Simulation summary

According to r2SCAN+rVV10, a substrate-free ZrO$_2$ film 8 cation layers thick, cut parallel to the (112) plane of the tetragonal P42/nmc crystal (Miller indices based on a 3.6 × 3.6 × 5.2 Å unit cell, relaxed in-plane lattice constants, areas taken before relaxation, unpassivated) (remark: this method missed its lab check; the film left that phase as it relaxed, and what it became depends on the search) has an interlayer relaxation between cation layers 1 and 2 relative to the bulk (numbered from the surface, averaged over both faces) of -11.7 %, an interlayer relaxation between cation layers 2 and 3 relative to the bulk (numbered from the surface, averaged over both faces) of 9.3 %, an interlayer relaxation between cation layers 3 and 4 relative to the bulk (numbered from the surface, averaged over both faces) of 9.1 % and an interlayer relaxation between cation layers 4 and 5 relative to the bulk (numbered from the surface, averaged over both faces) of 4.7 %.

At the r2SCAN+rVV10 level, a substrate-free HfO$_2$ film with a thickness of 8 cation layers, cut parallel to the (101) plane of the polar Pca21 crystal (polar axis along c, 2 H$_2$O adsorbed on each surface and 1 H⁺ transferred from the positive to the negative surface per 36 Å² cell) (remark: not checked against measurements) shows a (d_1,2 − d$_{bulk}$)/d$_{bulk}$ for cation planes numbered from the +P face of -4.6 %, a (d_2,3 − d$_{bulk}$)/d$_{bulk}$ for cation planes numbered from the +P face of 2.4 %, a (d_3,4 − d$_{bulk}$)/d$_{bulk}$ for cation planes numbered from the +P face of -1.0 %, a (d_4,5 − d$_{bulk}$)/d$_{bulk}$ for cation planes numbered from the +P face of 0.5 %, a (d_5,6 − d$_{bulk}$)/d$_{bulk}$ for cation planes numbered from the +P face of -0.4 % and a (d_6,7 − d$_{bulk}$)/d$_{bulk}$ for cation planes numbered from the +P face of 0.6 %.

According to r2SCAN+rVV10, a substrate-free Hf$_{0.5}$Zr$_{0.5}$O$_2$ film with a thickness of 8 cation layers, cut parallel to the (011) plane of the polar Pca21 crystal (polarization along the c axis, alternating Hf/Zr layers, per 37 Å² surface cell: 4 adsorbed H$_2$O per side, 1 H⁺ moved from the positive to the negative side) (remark: not checked against measurements) has a (d_1,2 − d$_{bulk}$)/d$_{bulk}$ for cation planes numbered from the +P face of -7.8 %, a (d_2,3 − d$_{bulk}$)/d$_{bulk}$ for cation planes numbered from the +P face of 3.4 %, a (d_3,4 − d$_{bulk}$)/d$_{bulk}$ for cation planes numbered from the +P face of -1.2 %, a (d_4,5 − d$_{bulk}$)/d$_{bulk}$ for cation planes numbered from the +P face of 0.8 %, a (d_5,6 − d$_{bulk}$)/d$_{bulk}$ for cation planes numbered from the +P face of -0.6 % and a (d_6,7 − d$_{bulk}$)/d$_{bulk}$ for cation planes numbered from the +P face of 1.3 %.